First-principles data

NaYCl4 (P-1) by HSE -> calculated least direct gap 5.86 eV, calculated band gap with spin-orbit coupling 5.80 eV
Ba2O(SeO4) (C2/m) by DD-RSH-CAM with spin-orbit coupling -> calculated band gap 5.82 eV
orthorhombic silicon diarsenide by HSE -> calculated least direct gap 1.63 eV
Al3Mn (No. 63), (001)-oriented surface by r²SCAN -> surface energy 1.26 J/m2
wurtzite cadmium telluride (No. 186) by a learned potential, Reuss's bound at 300 K, on a structure that the potential relaxed and DFT didn't -> Reuss bulk modulus at 300 K by a learned potential 44.4 GPa; vs experimental value: CdTe (zincblende, F-43m): bulk modulus 44.5 GPa
Al2Hf6Ni (No. 189) by r²SCAN -> density 11.22 g/cm³, energy above competing phases -25 meV/atom, cohesive energy 5.92 eV/atom, states at Fermi level 0.80 per eV per atom
Ag3F14Zr2 (No. 12) by r²SCAN -> net moment 0.00 μB/atom
GeIn2Sb2 (No. 12) by r²SCAN+rVV10 -> net moment 0.00 μB/atom
Al6Ni5 (No. 71) by r²SCAN -> volume 12.5 Å³/atom
P2Sc3 (No. 62) by GGA-PBEsol -> energy of formation -1.33 eV/atom
Fe3Pd4Cu (P4/mmm) by r²SCAN -> volume 13.6 Å³/atom
ordered Cs0.4Li0.6Br (No. 12) by HSE -> calculated band gap 5.70 eV
stannite-type CuGaS4Zn2 by derived from ABINIT (r²SCAN) and from the RPA on formation and cohesion (on r²SCAN's orbitals) -> excess of the RPA's formation energy over the functional's -0.03 eV per atom
AgIn3Sb2Te2 (No. 115) by the RPA on the volume (on r²SCAN's orbitals) -> volume by the RPA 33.78 Å³ per atom
Al3FeSc4 (No. 229) by the RPA on formation and cohesion (on r²SCAN's orbitals) -> formation energy by the RPA -0.37 eV per atom, cohesive energy by the RPA 4.07 eV per atom
lithium barium fluoride (No. 221) by r²SCAN -> net moment 0.00 μB/atom
ditellurium pentoxide (No. 4) by HSE -> bulk modulus in HSE06 54 GPa, shear modulus in HSE06 46.3 GPa, Young's modulus in HSE06 108 GPa
AgTi2 (No. 139), (001)-oriented surface by r²SCAN -> surface energy 1.42 J/m2
bis(pentafluorophenyl) telluride (No. 4) by r²SCAN+rVV10 -> volume 12.9 Å³/atom
B6HfMg7O18 (No. 148), compare: mixture by BEEF-vdW -> formation energy in BEEF-vdW -2.706 eV per atom, spread of the formation energy over BEEF-vdW's ensemble 0.287 eV per atom, spread of the energy above the mixture of its competing phases 7 meV per atom, share of the ensemble in which it lies below the mixture of its competing phases 0.00 %
Ge2Na2O7Pb2 (No. 147) by r²SCAN -> shear modulus 27 GPa, Young's modulus 69 GPa
sodium magnesium fluoride (No. 62) by r²SCAN -> net moment 0.00 μB/atom
CoPd7 (I4/mmm), (116) surface by r²SCAN -> surface energy 1.70 J/m2
LiMn3S6 (No. 164) by r²SCAN+rVV10 -> calculated band gap 0.00 eV